First-principles data

| Compound | Symmetry | Case | Functional | Remark | Result |
|---|---|---|---|---|---|
| isolated neutral O–La diatomic system | - | energetically most favorable electronic state identified | scalar-relativistic r2SCAN | the basis may hold a barely bound electron too tightly | HOMO level at 0.35 Å separation -0.38 eV |
| α-PbO2-type TiO2 with 2 Y for Ti and 1 W for Ti in 8 formula units | - | lowest arrangement found, stress-free | PBEsol | the same calculation in r2SCAN+rVV10 missed its lab check; the α-PbO2-type cell is partly reconstructed; these methods wrongly put other TiO2 phases below rutile; the α-PbO2-type cell's phonons weren't tested | total energy with respect to the rutile phase -202.3 meV per formula unit |
| wurtzite-type Ga0.75Sc0.25N with gadolinium substituted on 2.08% of the cation sites | - | zero external stress, single Ga35Sc12GdN48 SQS cell, concerted ferroelectric switching via layered hexagonal geometry | r2SCAN | - | P_s along c (ΔP/2) 119.7 μC/cm2 |
| polar orthorhombic (Pca21) Hf0.5Zr0.5O2 with Gd on 6.25% of the cation sites and compensating vacancies on 1.56% of the O sites | - | coherently strained (111) film, +2% biaxial, disorder represented by one Hf15Zr15Gd2O63 quasirandom cell, single ferroelectric domain, 1-axis long, 3-axis parallel to the fluorite-referenced polarization | PBEsol | not checked against measurements | elastic modulus C44 73 GPa; elastic modulus C55 54 GPa; elastic modulus C66 92 GPa |
| clean Mo(110) | - | reaction GaMe3 → GaMe2* + Me* (GaMe3 = trimethylgallium) at a full inhibitor layer of butanethiol (bound by BuSH → C4H9S* + ½ H2; 5.9 per nm²), A = 1.54 nm², P = 10 Pa | transition-state theory on r2SCAN+rVV10 | not checked against measurements; a higher saddle may lie on the way; from a constrained structure, not a true saddle; the inhibitors move aside, over an unknown barrier; the product can fall back, so it assumes a further step that takes 1 s; the top may be a constrained point on the way into the layer; with estimated vibrations | log10(r_net / s⁻¹) per site at 150 °C, competing reactions neglected -28.2; log10(r_net / s⁻¹) per site at 250 °C, competing reactions neglected -25.5; log10(r_net / s⁻¹) per site at 350 °C, competing reactions neglected -23.7 |
| gas-phase electron-impact dissociative ionization PO2Cl + e⁻ → O⁺ + POCl + 2e⁻ | - | - | r2SCAN-D4//ωB97X-D3(BJ) | not checked against measurements | thermochemical threshold at 0 K 18.72 eV |
| Si2N2O | Cmc21 | O on N's site, charge 0, spin 1/2, about C1 symmetry, nucleus: O with 2 Si at 1.62 Å, 3.48 Å from the atom with the most spin | DD-PBE0 on HSE06 geometries | this charge is never the stable one | isotropic part of the ¹⁷O hyperfine tensor -7.29 MHz; ¹⁷O anisotropic hfi parameter (A∥ − a)/2 -1.47 MHz; ¹⁷O NQCC -5.49 MHz; spin-up minus spin-down electron count in the atom's Voronoi cell 0.036 electrons |
| β-Si3N4(0001) with a NH2 coverage of 6.0 nm⁻² and a NH coverage of 6.0 nm⁻² | - | etch step (*N)2SiF2 + HF(g) + NH3(g) → (*N)SiF3 + *NH + NH3(g) (HF breaking the Si-N back bond, with NH3 as the proton's relay; once the site has reacted with 1 HF; the site also has a dative bond to *NH2), lateral cell area of 1.50 nm² | transition-state theory on r2SCAN+rVV10 | this method missed its lab check on barriers | log10 of the kinetic constant in s⁻¹ for the adsorbed molecule passing over the barrier at 25 °C -13.2; log10 of the kinetic constant in s⁻¹ for the adsorbed molecule passing over the barrier at 250 °C -2.3; log10 of the kinetic constant in s⁻¹ for the adsorbed molecule passing over the barrier at 600 °C 3.5 |
| dissociative ionization of gaseous Si(SH)3 to Si(SH)2⁺ + SH + 2e⁻ by electron impact | - | - | ωB97M-V//ωB97X-D3(BJ) | not checked against measurements | thermochemical threshold at 0 K 10.53 eV |
| gas-phase dissociative electron attachment e⁻ + AlHMeCl → AlMeCl + H⁻ | - | - | ωB97M-V//ωB97X-D3(BJ) | not checked against measurements | thermochemical threshold at 0 K 2.87 eV |
| one K atom on free-standing graphene with a four-atom hole (one C and its three neighbours) | - | - | r2SCAN+rVV10 | not checked against measurements | trans-sheet penetration energy barrier measured from the as-landed position 3.09 eV |
| gas-phase reaction CH3Br → CH3 + Br | - | - | r2SCAN-D4//PBE0-D3(BJ) | - | bond dissociation enthalpy (BDE) at 298 K 276.4 kJ mol⁻¹ |
| gas-phase silylation WH2Cp2 + SiH4 → WH2(SiH3)Cp + CpH | - | - | PBE0-D3(BJ)//ωB97X-D3(BJ) | not checked against measurements; the saddle lies below the separated products; part of the path wasn't followed, so the barrier may be higher; strong spin-orbit coupling is left out | activation enthalpy at 298 K relative to the separated reactants on the triplet surface 216.1 kJ mol⁻¹ |
| TiN(111), with a full layer of O in the places of the next N, and H on one O in three | - | reaction O-H* + Ru(EtCp)(NC4H4) → O-Ru(EtCp)* + pyrrole (Ru(EtCp)(NC4H4) = (ethylcyclopentadienyl)(pyrrolyl)ruthenium), 0.93 nm² cell | r2SCAN+rVV10 | an unconfirmed saddle | atoms-in-molecules (AIM) charge of the reacting O atom at the transition state -1.29 e; atoms-in-molecules (AIM) charge of the reacting H atom at the transition state 0.49 e; atoms-in-molecules (AIM) charge of the reacting Ru atom at the transition state 0.78 e; atoms-in-molecules (AIM) charge of the reacting N atom at the transition state -1.31 e |
| interstitial O at the metastable form of the coincidence interface of Si-terminated NiSi2(111) with O-terminated α-quartz SiO2(0001) | - | Γ = 1/0.88 atoms/nm², 7:4 interface supercell, twisted by 19.1°, SiO2 lattice strained 2.4% and 2.4% | RPBE | the same calculation in r2SCAN missed its lab check; an idealized interface, with no sites tried inside the SiO2; the partner has distorted; the clean interface may be only metastable; the conductor would break within itself first; the fracture surfaces are metastable; the bare oxygen-rich face may have a lower form | Rice-Wang change in work of separation per solute atom, solute on the NiSi2 fracture surface (negative if embrittling) 0.16 eV |
| O-site F in amorphous In-Ga mixed oxide ([In]:[Ga] = 3:1) | - | at an O site with original In–O bond lengths of 2.13, 2.21, 2.31 and 2.64 Å | r2SCAN | a learned potential made the glass; not checked against measurements; one site in one model | O-vacancy filling reaction energy vs. ½F2 (q_empty = 0, q_filled = +1, E_F at CBM, favorable below zero) -5.72 eV; O-vacancy filling reaction energy vs. ½F2 (q_empty = +2, q_filled = +1, E_F at CBM, favorable below zero) -4.22 eV |
| an interstitial O2 molecule in amorphous Ga-Zn oxide (Ga:Zn = 1:1) | - | charge 0, as a triplet O2 molecule, with O bonded to no metal, and O bonded to no metal | r2SCAN | a learned potential made the glass | bond distance R_O–O 1.207 Å; highest harmonic wavenumber of the defect with the host atoms frozen 1578 cm⁻¹; mean atoms-in-molecules (AIM) charge of that oxygen -0.05 e |
| Al(NMe2)3 adsorbed on bare cubic TaN(100), distorted | - | molecularly adsorbed at 0.65 per nm² | vdW-DF2 | the thin slab distorts; the surface is metastable, as it has a lower form | minimum Al-N distance between adsorbate Al and surface N 1.88 Å |
| polar orthorhombic (Pca21) ZrO2 with Mg on 3.12% of the cation sites and compensating vacancies on 1.56% of the O sites | - | epitaxial constraint: polar phase (001), biaxial strain -3%, orientation of lowest energy for this phase, 1 SQS, Zr31MgO63 | r2SCAN+rVV10 | not checked against measurements | relative energy with respect to the ferroelectric Pca2_1 film -60.6 meV per formula unit |
| transfer of one hydrogen atom from adsorbed Mo(NH2)(CO) to the Mo/N-terminated β-Mo2N(001) surface to leave adsorbed Mo(NH)(CO) | - | - | optB88-vdW//rev-vdW-DF2 | the same calculation in rev-vdW-DF2 missed its lab check | intrinsic activation energy of the surface step, from the adsorbed reactant 1.37 eV |
| parallel bilayer of H-MoTe2 in AbA AbA stacking | - | out-of-plane pressure of 1 GPa, stacking labeled bottom to top, anions in uppercase | HSE06-D3(BJ) on r2SCAN+rVV10 geometries | not checked against measurements; sensitive to the layer spacing, which this method didn't relax | relative stacking enthalpy (AbA BcB set to zero) 233.84 meV per unit cell |
| V_O defect in the interface region of Al2O3 on Al0.25Ga0.75N(0001) | - | Ga-face (0001) Al0.25Ga0.75N against a-Al2O3, interface 1, 1.1 Å into the amorphous side, local environment 2 Al + 1 Ga | HSE06 | one site in one model | spin-only total magnetic moment of the supercell, charge state +2 0.00 μB; smallest Al-Al interatomic distance across the vacant site (charge state +2) 3.02 Å |
| cubic indium(III) oxide | - | pair made of a missing In atom and a Ti substitutional on In, charge -1, spin 1/2, on the In site with 6 O at a mean 2.18 Å and the In site with 6 O at a mean 2.19 Å, about C1 symmetry, nucleus: In with 6 O at 2.13 to 2.23 Å, 4.7 Å from the atom with the most spin | PBEsol on HSE06 geometries | this charge is never the stable one | spin-up minus spin-down electron count in the atom's Voronoi cell 0.000 electrons |
| zinc-blende gallium(III) phosphide | No. 216 | P self-interstitial, charge 0, spin 1/2, about Cs symmetry, nucleus: Ga with 4 P at 2.24 to 2.40 Å, 2.24 Å from the atom with the most spin | HSE06 | - | spin-up minus spin-down electron count in the atom's Voronoi cell 0.010 electrons; spin-up minus spin-down s occupation in the atom's PAW sphere -0.004 electrons; spin-up minus spin-down p occupation in the atom's PAW sphere -0.012 electrons; N_d↑ − N_d↓ in the atom's PAW sphere 0.017 electrons |